First-principles data

[r2SCAN+rVV10 shifted to the HSE06 gap] K2NaEuCl6 [R-3m]: refractive index for 589 nm light polarised normal to the c axis = 1.65, refractive index along the c axis at 589 nm = 1.66
[r2SCAN+U] MgFeInO4 [Imma]: C44 = 90.0 GPa, C55 = 80.7 GPa, C66 = 61.2 GPa
[r²SCAN] Ni3InSnSe2 [R-3m]: shear modulus = 37.8 GPa, Young modulus = 98.3 GPa, Poisson's ratio ν = 0.30, calculated density = 7.88 g/cm3, bulk modulus = 81.1 GPa, universal anisotropy index A^U = 0.67
[r²SCAN] Ba2La2Ge4O13 [C2/c]: dNN(Ge–O) = 1.72 Å, dNN(La–O) = 2.39 Å, dNN(Ba–O) = 2.74 Å
[r²SCAN] MgCdS2 [P1]: electron effective mass mn* (density of states) = 0.23 mₑ, conduction-band effective DOS at room temperature = 2.8e+18 per cm³, energy distance from the lowest conduction band to the next = 1.49 eV, hole effective mass = 1.3 mₑ, mh* (DOS) = 4.1 mₑ, effective valence band density of states (300 K) = 2.1e+20 per cm³
[r²SCAN] ThRh2Ga [P63/mmc]: imaginary dielectric function ε2 (interband only) at 3 eV = 12, imaginary dielectric function ε2 (interband only) at 5 eV = 11
[r²SCAN] Ba2RhPt4Sb3 [P-4m2]: EFG tensor eigenvalue Vzz for Ba = -1.52 ×10²¹ V/m², Ba quadrupolar asymmetry parameter ηQ = 0.54, unsigned quadrupole coupling constant (QCC) of Ba = 8.69 MHz, highest ν_NQR(Ba) = 4.55 MHz, EFG tensor eigenvalue Vzz for Rh = 5.88 ×10²¹ V/m², Rh quadrupolar asymmetry parameter ηQ = 0.00
[r2SCAN+rVV10] SrYAuSe3 [Cmcm]: formation enthalpy = -1.7 eV/atom
[r²SCAN] Ti5O2 [C2/c]: imaginary dielectric function ε2 (interband only) at 0.5 eV = 55, imaginary dielectric function ε2 (interband only) at 0.75 eV = 44, imaginary dielectric function ε2 (interband only) at 1 eV = 34, imaginary dielectric function ε2 (interband only) at 1.25 eV = 27, imaginary dielectric function ε2 (interband only) at 1.5 eV = 24, imaginary dielectric function ε2 (interband only) at 2 eV = 22
[r²SCAN] Cr2CAs [R-3m]: imaginary dielectric function ε2 (interband only) at 0.5 eV = 38, imaginary dielectric function ε2 (interband only) at 0.75 eV = 28, imaginary dielectric function ε2 (interband only) at 1 eV = 25, imaginary dielectric function ε2 (interband only) at 1.25 eV = 29, imaginary dielectric function ε2 (interband only) at 1.5 eV = 27, imaginary dielectric function ε2 (interband only) at 2 eV = 29
[r²SCAN] Y2ZnGe [P21/m]: unsigned quadrupole coupling constant (QCC) of Ge = 9.10 MHz, highest ν_NQR(Ge) = 1.52 MHz
[HSE06] C9H11N3O2 [P-1]: calculated direct band gap = 4.52 eV, bandgap calculated with spin–orbit coupling (SOC) = 4.50 eV
[HSE06] Sr3Fe2ScO9 [P-3m1]: size of the largest magnetic moment inside any iron atomic sphere = 3.19 Bohr magnetons
[r²SCAN] cesium tetrafluoroarsenate(III) (CsAsF4) [P21]: first-order pressure coefficient of the electronic gap = -41.7 meV/GPa, calculated slope of Eg versus the natural logarithm of volume = 0.59 eV, calculated change in the smallest direct energy gap per unit volumetric strain = 0.61 eV, bulk modulus = 14.2 GPa
[r²SCAN] In5S5Br [Pmn21]: hull distance = 6 meV atom⁻¹, atomisation energy per atom = 3.30 eV/atom, calculated density = 4.94 g/cm3
[r2SCAN+U] CuHgMn2O6 [C2/m]: calculated VBM–CBM gap = 0.8 eV
[r²SCAN] CaRhAl11 [C2/m]: imaginary dielectric function ε2 (interband only) at 3 eV = 16, imaginary dielectric function ε2 (interband only) at 5 eV = 4.9
[r²SCAN] Ta2PtAl [Immm]: shear modulus = 86.0 GPa, Young modulus = 226 GPa, Poisson's ratio ν = 0.32, calculated density = 15 g/cm3, bulk modulus = 204 GPa, universal anisotropy index A^U = 1.1
[r²SCAN] Y2Mo2Ge2C [C2/m]: real part of the dielectric constant at a wavelength of 633 nm = 8.8, imaginary part of the dielectric function at 633 nm = 19
[r²SCAN] Ta3Nb4Au2 [C2/m]: C46 = 1.9 GPa
[HSE06] TaAsO4 [Pc]: calculated VBM–CBM gap = 3.9 eV
[r²SCAN] La3RuGa3Ge2 [P-62m] (remark: metallic, and in good metals electrons carry most of the heat): bulk/shear modulus ratio = 1.83, longitudinal speed of sound = 4.23 km/s, transverse elastic wave velocity vt = 2.38 km/s, Debye-averaged speed of sound = 2.64 km/s, Debye temperature (ΘD) = 279 K, minimum lattice contribution to the thermal conductivity = 0.63 W m⁻¹ K⁻¹
[r2SCAN+rVV10] Cs2LiLaAt6 [Fm-3m]: dNN(Li–At) = 3.00 Å, dNN(La–At) = 3.21 Å, dNN(Cs–At) = 4.39 Å
[r²SCAN] Y3Pd2In4 [P-6]: ħω_p = 3.08 eV, √⟨v_F²⟩ = 4.80 ×10⁵ m/s, ρλ = 25.6 ×10⁻¹⁶ Ω m², plasma frequency along the direction where it is lowest = 1.82 eV, highest plasma frequency ωp in any direction = 4.67 eV, figure of merit ρλ along the optimal transport axis = 11.4 ×10⁻¹⁶ Ω m²
[r2SCAN+U] MoP2O7 [C2]: mean Bader charge on molybdenum atoms = 2.55 e, mean Bader charge on phosphorus atoms = 3.90 e, mean Bader charge on oxygen atoms = -1.48 e
[r2SCAN+U] MnInF6 [P-1]: dNN(Mn–F) = 1.87 Å, dNN(In–F) = 2.02 Å
[r2SCAN+U] MgNi2O4 [I41/a]: volume per atom = 10 Å3/atom
[r²SCAN] ScCuIn2 [I4/mmm]: volume-normalized absorption cross section of a small nanosphere in water (400–700 nm) = 15 μm²/μm³, volume-normalized absorption cross section of a small nanosphere in water (700–1350 nm) = 4.4 μm²/μm³
[r2SCAN+rVV10] BaSiP2 [C2/c]: per-atom electron population of the occupied Ba(5p) states = 6.0, Ba 5p-band center vs. VBM (occupied states) = -13.04 eV, per-atom electron population of the occupied Si(3p) states = 2.5, per-atom electron population of the occupied P(3p) states = 4.2, P 3p-band center vs. VBM (occupied states) = -2.11 eV
[r2SCAN+U] Mn3O5 [P-1]: C44 = 69.6 GPa, C55 = 71.8 GPa, C66 = 62.3 GPa, C14 = 19.0 GPa, C15 = 20.2 GPa, C16 = -7.5 GPa
[r²SCAN] Ti3PdIn2 [P4/mmm]: ħω_p = 3.12 eV, √⟨v_F²⟩ = 3.80 ×10⁵ m/s, ρλ = 20.4 ×10⁻¹⁶ Ω m², plasma frequency along the direction where it is lowest = 1.72 eV, highest plasma frequency ωp in any direction = 3.62 eV, figure of merit ρλ along the optimal transport axis = 14.9 ×10⁻¹⁶ Ω m²
[r²SCAN] Mg2ZrFe9 [R-3m]: density of states at the Fermi level = 0.62 per eV per atom